Formula; Symmetry; Case; Theory; Remark; Result
zinc-blende GaP; F-43m; vacancy on P's site, charge +3, no free-carrier scattering; HSE06 (partly with r²SCAN force constants) + T-matrix and Boltzmann transport; "the same calculation in r2SCAN missed its lab check on dopants that give free carriers; the defect's scattering is probably a little low; a lower structure may have been missed; this charge state may not be the stable one"; "kL (300 K, defect conc. 1e17 cm⁻³) 113 W/mK; lattice component of the thermal conductivity at room temperature with 1 × 10¹⁸ defects per cm³ 103 W/mK; 300 K lattice thermal conductivity at a defect density of 1E19 cm-3 66.4 W/mK; lattice thermal conductivity κL (300 K, 1e20 defects/cm³) 28.8 W/mK; lattice thermal conductivity (LTC) with 1 × 10^21 defects/cm^3 at room temperature 10.1 W/mK"
Au; Fm-3m, cubic; in shear on (111) along [11-2], other stresses relaxed; r²SCAN; -; "interatomic distance of the Au-Au neighbours stretched most by the load at 0% strain in shear 2.917 Å; interatomic distance of the Au-Au neighbours stretched most by the load at 1.4% strain in shear 2.934 Å; interatomic distance of the Au-Au neighbours stretched most by the load at 3.5% strain in shear 2.960 Å; interatomic distance of the Au-Au neighbours stretched most by the load at 7% strain in shear 3.013 Å; interatomic distance of the Au-Au neighbours stretched most by the load at 8.8% strain in shear 3.041 Å; interatomic distance of the Au-Au neighbours stretched most by the load at 10.5% strain in shear 3.071 Å"
gaseous Ti(SiMe3)Cl2; -; name: dichloro(trimethylsilyl)titanium; ωB97M-V//ωB97X-D3(BJ); "not checked against measurements; a ground state's spin is unsure"; AIE (cation rearranges) 6.55 eV
LiYCu2P2; P-3m1, trigonal; r2SCAN structure; PBEsol + Boltzmann transport with a constant relaxation time; the same calculation in r2SCAN missed its lab check on Hall coefficients for a constant mean free path; "ordinary Hall coefficient for B ∥ a and ωcτ ≪ 1 at 295 K (RH < 0 for electrons) -22.7 ×10⁻¹⁰ m³/C; ordinary weak-field Hall coefficient at 295 K with the field along the c axis (negative for electron-like carriers) 2.50 ×10⁻¹⁰ m³/C; direction-averaged initial slope dρ_H/dB of the ordinary Hall resistivity at 295 K (negative if electron-like) -14.3 ×10⁻¹⁰ m³/C"
CF2 adsorbed on the clean Pd(111) surface; -; coverage 0.95 per nm², intact; vdW-DF2; -; shortest interfacial C-Pd bond, adsorbate C to substrate Pd 2.06 Å
Cr substituting for B in free-standing single-layer h-BN; -; -; r²SCAN+rVV10; "depends on the cell's size; not checked against measurements"; E^f[X⁰] with bcc Cr and α-B as reference states 4.63 eV
clean (-111)-oriented monoclinic ZrO2 surface; -; "O atom (bonded to C, and to Zr of the surface; O-C 1.27 Å, O-surface Zr 2.20 Å) of intact adsorbed Mo(CO)6, coverage 0.75 per nm²"; HSE06 ΔSCF on r²SCAN+rVV10 geometries; its lab check passed, but had no case like this; "O 1s XPS peak position on a binding-energy scale zeroed at the adsorbate-free surface's vacuum level and calibrated with one measured line 536.19 eV; O 1s CLS relative to the substrate component 1.01 eV"
aqueous-phase ligand substitution step [Cu(H2O)6]²⁺ + C3H4N2 ⇄ [Cu(C3H4N2)(H2O)5]²⁺ + H2O; -; ligand, in any protonation state: pyrazole; r²SCAN-D4/SMD//B3LYP-D4 with 12 explicit outer waters; "the same calculation in ωB97M-V/SMD missed its lab check; the method's mean absolute error on like measurements is 1.9 log units"; log₁₀ K_bind (25 °C) 4.5
interstitial hydrogen in amorphous indium gallium zinc oxide (In:Ga:Zn = 1:3:2); -; 168-atom sample no. 1; r²SCAN; "a learned potential made the glass; not checked against measurements"; "E_mean over all O sites − E_min (lowest found), charge state +1 0.91 eV; energy standard deviation across all O sites, charge +1 0.35 eV"
reactant complex of the gas-phase reaction MoOF4 + cyclo[NHSiH2NHSiH2] → MoO(cyclo[NSiH2NHSiH2])F3 + HF; -; "singlet; second reactant: a molecular model of a silazane ring of two Si; surface modeled: silicon nitride"; ωB97X-D3(BJ); a structure keeps a stray imaginary mode; S_rel (298 K, 1 bar, separated reactants as zero) -169.4 J/(mol K)
CH3C(O)CHC(CH2)O* + O* -> CH2C(O)CHC(CH2)O* + OH* on Ni (111); -; -; harmonic transition-state theory on RPBE//rev-vdW-DF2; the barrier may be too low, as DFT didn't follow the whole path; "log10(kf/s⁻¹) at 200 °C, per site at unit coverages 3.8; log10(kf/s⁻¹) at 300 °C, per site at unit coverages 5.4; log10(kf/s⁻¹) at 400 °C, per site at unit coverages 6.5; 300 °C reverse rate constant per site at unit coverages, log10(k/s⁻¹) 9.3"
baddeleyite-type HfO2; -; carbon incorporated on the oxygen sublattice next to interstitial fluorine, charge 0, spin 1/2, on the O site with 3 Hf at a mean 2.08 Å, about C1 symmetry, nucleus: Hf with 7 O at 2.09 to 2.27 Å and 1 C at 2.21 Å, 2.21 Å from the atom with the most spin; r²SCAN on HSE06 geometries; a lower, rearranged state exists; site spin magnetisation (Voronoi-cell integration) -0.014 electrons
TiPt8; I4/mmm, tetragonal; -; r²SCAN; not checked against measurements; "EPC constant λ 0.367; λtr along the a axis 0.385; λtr along the c axis 0.395; logarithmic average phonon frequency ω_log 12.4 meV"
HCOO adsorbed on the Mo(110) surface precovered with 5.3 × 10^14 Cl atoms/cm²; -; 1.12 nm² cell; r²SCAN+rVV10//rev-vdW-DF2; "the same calculation in rev-vdW-DF2 missed its lab check on clean surfaces; the layer rearranges into a higher form than its reference, and a lower one may exist"; "formation energy (gas-phase references: H2O, CH4, H2) 0.33 eV; ΔE_ads relative to the clean surface (positive = weaker adsorption) 0.43 eV"
a free-standing (111) film of 6 cation layers cut from monoclinic (P21/c) Hf0.5Zr0.5O2; -; Hf and Zr in alternate planes, bare; r²SCAN+rVV10; not checked against measurements; "average nearest-neighbour bond length in cation plane 1 counted inwards from the surface (mean of upper and lower faces) 2.107 Å; average nearest-neighbour bond length in cation plane 2 counted inwards from the surface (mean of upper and lower faces) 2.130 Å; average nearest-neighbour bond length in cation plane 3 counted inwards from the surface (mean of upper and lower faces) 2.133 Å"
gas-phase ion-pair formation e⁻ + ZnEtI → ZnEt⁺ + I⁻ + e⁻; -; -; B2GP-PLYP-D3(BJ)//ωB97X-D3(BJ); not checked against measurements; 0 K thermochemical limit for the reaction 7.43 eV
a-InGaZnO4 cooled at a rate of 270 × 10¹² K/s; -; "O atom (bonded to 2 In and 1 Ga; to 2 In, 1 Ga and 1 Zn without the defect; 2.14 Å from the defect) at an O vacancy holding two H (charge +2; as one H on metal and a hydroxyl; the missing O was bonded to 3 Zn; nearest metals Zn at 1.8 Å, Zn at 2.2 Å, Zn at 2.5 Å, Zn at 3.2 Å and In at 3.7 Å)"; r²SCAN; "such values missed their lab check; a learned potential made the glass"; "NQCC C_Q for ¹⁷O 3.48 MHz; EFG asymmetry parameter η 0.55"
aqueous conversion of [Cu(C6H5O7)(H2O)3]⁻ (octahedral, doublet, ligand bound by 1 alcohol OH and 2 carboxyl O, protonated at coordinated alcohol O) to [Cu(C6H5O7)(H2O)4]⁻ (octahedral, doublet, ligand bound by 1 alcohol OH and 1 carboxyl O, protonated at coordinated alcohol O); -; "balanced by liquid water; ligand, in any protonation state: citrate"; ωB97M-V/SMD//B3LYP-D4 with no outer waters; not checked against measurements; standard Gibbs free energy change at 25 °C 21.6 kJ/mol
shorted capacitor of polar (Pca21) Hf0.5Zr0.5O2 (001) on W(110) and under Mo(110); -; 8 cation planes thick, ordered alloy, bcc W and bcc Mo strained to fit the film, abrupt single-domain model, polarization counted from cubic fluorite, polarized away from the top interface; r²SCAN+rVV10; "not checked against measurements; sensitive to the k-mesh"; E⊥ in the film (normal to the film plane, negative if opposing P) 1.2 MV/cm
the gas-phase dissociation WHF2 → WHF + F; -; -; r²SCAN-D4//ωB97X-D3(BJ); "not checked against measurements; a ground state's spin is unsure"; bond dissociation energy D_0 5.90 eV
gas-phase reaction BiI3 → BiI2 + I; -; -; a collision-limit estimate on r²SCAN-D4//PBE0-D3(BJ); not checked against measurements; "log10 of the upper-bound first-order rate constant (s⁻¹) in the high-pressure limit at 200 °C -3.3; log10 of the upper-bound first-order rate constant (s⁻¹) in the high-pressure limit at 300 °C 0.3; log10 of the upper-bound first-order rate constant (s⁻¹) in the high-pressure limit at 400 °C 2.8"
electron-impact ion-pair formation from gas-phase NiOF giving NiO⁺ and F⁻; -; -; CCSD(T)//ωB97X-D3(BJ); "not checked against measurements; some of this molecule's thresholds have a large triples correction"; 0 K thermochemical limit for the reaction 10.41 eV
sapphire (Al2O3); -; fluorine incorporated on the oxygen sublattice next to an aluminum vacancy defect, charge 0, spin 1, about C1 symmetry, nucleus: Al with 6 O at 1.82 to 1.98 Å, 1.93 Å from the atom with the most spin; r²SCAN on HSE06 geometries; the isotropic part lacks core polarization; "isotropic ²⁷Al HFCC -10.8 MHz; ²⁷Al dipolar hyperfine coupling b (A∥ = a_iso + 2b) 0.55 MHz"
perovskite BaTiO3 with 1 Ca for Ba in 8 formula units; -; stress-free, space group Cm, pseudocubic axes a ≤ b ≤ c; DFT-LDA; "the same calculation in PBEsol on the r2SCAN+rVV10 structure missed its lab check; functionals give different space groups"; "high-frequency dielectric constant along a 6.41; optical dielectric constant along the b axis 6.41; c-axis electronic dielectric constant 5.97"
one Ti atom on suspended single-layer 1H-MoS2 with one O substituting for S on the upper side; -; where it lands from below; r²SCAN+rVV10; this method missed its lab check; out-of-plane position relative to the sheet center plane -2.98 Å
parallel bilayer of WSi2N4 midway between AbBcBbA BcCaCcB and AbBcBbA CaAbAaC stacking; -; sites lettered from the bottom, anions in capitals, doped by two symmetric gates, carriers at 300 K, atoms held fixed; DFT-LDA; not checked against measurements; "electronic free energy relative to AbBcBbA BcCaCcB stacking with 3×10¹³ holes per cm² 10.06 meV per unit cell; electronic free energy relative to AbBcBbA BcCaCcB stacking with 1×10¹³ holes per cm² 10.11 meV per unit cell; electronic free energy relative to AbBcBbA BcCaCcB stacking with 0.3×10¹³ holes per cm² 10.05 meV per unit cell; electronic free energy relative to AbBcBbA BcCaCcB stacking with no carriers 9.97 meV per unit cell; electronic free energy relative to AbBcBbA BcCaCcB stacking with 0.3×10¹³ electrons per cm² 10.03 meV per unit cell; electronic free energy relative to AbBcBbA BcCaCcB stacking with 1×10¹³ electrons per cm² 10.04 meV per unit cell"
gaseous La(SH)3; -; name: tris(sulfanyl)lanthanum; ωB97X-D3(BJ); -; "Hirshfeld charge on La 0.85 e; charge per SH group (Hirshfeld) -0.28 e"
the reaction CO2* → CO* + O* on Al/Co-terminated CoAl(110); -; -; harmonic transition-state theory on RPBE//rev-vdW-DF2; -; "log10 of the forward rate constant in s⁻¹ at 200 °C 12.1; log10 of the forward rate constant in s⁻¹ at 300 °C 12.4; log10 of the forward rate constant in s⁻¹ at 400 °C 12.6; 300 °C reverse rate constant per site at unit coverages, log10(k/s⁻¹) -1.7; common logarithm of the reaction probability per molecule striking the surface from the gas at 300 °C -4.2"
CHCHCHCC* dissociation to CHCHCH* and C2* on Si-precovered, Si-terminated CoSi2(111) (16.1 added atoms/nm²); -; 1.12 nm² cell; rev-vdW-DF2; "this method missed its lab check on clean surfaces' barriers; the surface itself rearranges; the products may have a lower form, or attract"; reverse activation barrier from the separately adsorbed products 0.06 eV
free-standing GaS monolayer with an H adatom; -; -; r²SCAN+rVV10 with spin–orbit coupling; "the same atoms are lower as another defect; one charge is never the lowest in HSE06 (negative U); such values missed their lab check"; "donor level (+/0) above Ev 1.78 eV; donor level (+/0) below Ec 1.03 eV; defect level ε(+1/0) with respect to the vacuum level -4.71 eV; acceptor level (0/−) above Ev 1.82 eV; acceptor level (0/−) below Ec 0.98 eV; defect level ε(0/-1) with respect to the vacuum level -4.67 eV"
silicon-rich hydrogenated amorphous silicon nitride (SiN:H) with 13% H (modelled as Si52N56H16); -; reaction Si-Si + H2O → Si-OH + H-Si of one molecule with one Si-Si bond, at one 2.34 Å bond picked as typical, with the attacked Si bonded to 3 N and 1 Si, and the leaving Si to 2 N and 2 Si at angles of 98°, 118° and 121° to the bond; transition-state theory on r²SCAN+rVV10; "not checked against measurements; the glass is a bond-switching model; leaves out any barrier to the bond's final parting; no tunnelling or back reaction"; "decadic logarithm of the kinetic prefactor in s⁻¹ with the zero-point vibrational term at 25 °C 15.5; log10 of the first-order rate constant in s⁻¹ at 400 °C for a molecule adjacent to the bond 6.6; log10 of the reaction rate per bond in s⁻¹ at 400 °C, in equilibrium with the gas at 1 bar -7.0; decadic logarithm of the kinetic prefactor in s⁻¹ with the zero-point vibrational term at 400 °C 14.0; log10 of the first-order rate constant in s⁻¹ at 900 °C for a molecule adjacent to the bond 9.3; log10 of the reaction rate per bond in s⁻¹ at 900 °C, in equilibrium with the gas at 1 bar -1.8"
β-Si3N4; -; silicon self-interstitial, charge -2, atom: Si with 2 N at 2.21 to 2.54 Å and 4 Si at 2.37 to 2.61 Å, part of the defect; PBEsol ΔSCF on r²SCAN geometries; "such values missed their lab check; the frozen core may make Si's shifts 10 to 20% too large"; Si 2p XPS chemical shift relative to the defect-free host -4.93 eV